Simulation summary

CCSD(T) with measured sublimation enthalpies gives the reaction Rh(acac)(CO)2(g) + 19/6 O3(g) → Rh(s) + 3 CO2(g) + 4 CO(g) + 7/2 H2O(g) (acac: acetylacetonate) an enthalpy change of the reaction at 298 K of -23.87 eV.

CCSD(T) with measured sublimation enthalpies predicts that the reaction 1/3 [CuCl]3(g) + 1/2 CH3CH2OH(g) → Cu(s) + 1/2 CH3CHO(g) + HCl(g) has an enthalpy change of the reaction at 298 K of 0.47 eV.

ωB97M-V with measured sublimation enthalpies and rev-vdW-DF2's formation energy of the solid gives the reaction Cu(hfac)(cod)(g) + 2 Al(CH3)3(g) → CuAl2(s) + cod(g) + CHCCHCCF2(g) + 2 HCHO(g) + 4 CH3F(g) + 1/2 H2(g) (cod: 1,5-cyclooctadiene, hfac: hexafluoroacetylacetonate) (remark: this method missed its lab check) an enthalpy change of the reaction at 298 K of 6.56 eV.

ωB97M-V with measured sublimation enthalpies and rev-vdW-DF2's formation energy of the solid gives the reaction Ti(N(CH3)2)3Cp(g) + 2 SiHCl3(g) + 8 H2(g) → TiSi2(s) + 3 HCN(g) + 8 CH4(g) + 6 HCl(g) (remark: this method missed its lab check) an enthalpy change of the reaction at 298 K of 1.74 eV.

ωB97M-V with measured sublimation enthalpies gives the reaction MoCp(CO)2(NO)(g) + 8/3 O3(g) → Mo(s) + 4 CO2(g) + 3 CO(g) + 5/2 H2(g) + 1/2 N2(g) (remark: this method missed its lab check) an enthalpy change of the reaction at 298 K of -22.81 eV.

ωB97M-V with measured sublimation enthalpies and rev-vdW-DF2's formation energy of the solid predicts that the reaction Sc(MeCp)3(g) + 3 SiH2I2(g) → ScSi(s) + 3 cyclo[C(CH2)CHCHCHCH](g) + 2 SiHI3(g) + 7/2 H2(g) (remark: this method missed its lab check) has an enthalpy change of the reaction at 298 K of 5.38 eV.

ωB97M-V with measured sublimation enthalpies gives the reaction Pt(CH3)2(cod)(g) + 10 (CH3)2NNH2(g) → Pt(s) + 10 CH3NCH2(g) + 10 HCN(g) + 19 H2(g) (cod: 1,5-cyclooctadiene) (remark: this method missed its lab check) an enthalpy change of the reaction at 298 K of 13.84 eV.

CCSD(T) with measured sublimation enthalpies predicts that the reaction Ru(dmpd)2(g) + 7/3 H2O(g) → Ru(s) + 11/6 Hdmpd(g) + 7/6 CO2(g) + 7/3 H2(g) (Hdmpd: 2,4-dimethyl-1,3-pentadiene, dmpd: 2,4-dimethylpentadienyl) has an enthalpy change of the reaction at 298 K of 0.18 eV.

ωB97M-V with measured sublimation enthalpies predicts that the deposition of solid W from one WCl₅(g) and 5 HI(g), releasing 5/2 I2(g) and 5 HCl(g) (remark: this method missed its lab check) has an enthalpy change of the reaction at 298 K of 0.21 eV.

ωB97M(2) with measured sublimation enthalpies and rev-vdW-DF2's formation energy of the solid gives the reaction Mo(N(CH₃)₂)4(g) + 6 SiH₂I₂(g) → MoSi₂(s) + 4 SiHI₃(g) + 4 CH₃NCH₂(g) + 6 H₂(g) (remark: the same calculation in ωB97M-V missed its lab check) an enthalpy change of the reaction at 298 K of 0.52 eV.

CCSD(T) with measured sublimation enthalpies and rev-vdW-DF2's formation energy of the solid gives the reaction 2 [AlH(CH3)2]2(g) + 1/3 [CuI]3(g) → CuAl(s) + 2 Al(CH3)3(g) + Al(CH3)2I(g) + 2 H2(g) an enthalpy change of the reaction at 298 K of 0.20 eV.

ωB97M-V with measured sublimation enthalpies and rev-vdW-DF2's formation energy of the solid predicts that the reaction Ni(CH2CHCH2)Cp(g) + 7/2 AlH3(N(CH3)3)(g) → NiAl3(s) + 1/2 AlCp(g) + 1/2 CpH(g) + 7/2 N(CH3)3(g) + C2H4(g) + 7/2 H2(g) + CH4(g) (remark: this method missed its lab check) has an enthalpy change of the reaction at 298 K of -2.79 eV.

ωB97M(2) with measured sublimation enthalpies and rev-vdW-DF2's formation energy of the solid predicts that the reaction Co(iPr-dad)2(g) + SiH3N(CH3)2(g) → CoSi(s) + iPr-dad(g) + CH3CH(CH3)NCCHNC(CH3)CH3(g) + CH3NCH2(g) + 3 H2(g) (iPr-dad: 1,4-diisopropyl-1,4-diazabutadiene) (remark: the same calculation in ωB97M-V missed its lab check) has an enthalpy change of the reaction at 298 K of 2.29 eV.

ωB97M-V with measured sublimation enthalpies and rev-vdW-DF2's formation energy of the solid gives the reaction 1/2 [RuCl2(CO)3]2(g) + 7 AlH3(N(CH3)3)(g) → RuAl6(s) + AlHCl2(g) + 7 N(CH3)3(g) + 3 CO(g) + 10 H2(g) (remark: this method missed its lab check) an enthalpy change of the reaction at 298 K of -1.02 eV.

ωB97M-V with measured sublimation enthalpies predicts that the reaction CoCp(CO)2(g) + 5/2 HCHO(g) → Co(s) + 5/2 C2H2(g) + 9/2 CO(g) + 5/2 H2(g) (remark: this method missed its lab check) has an enthalpy change of the reaction at 298 K of 4.69 eV.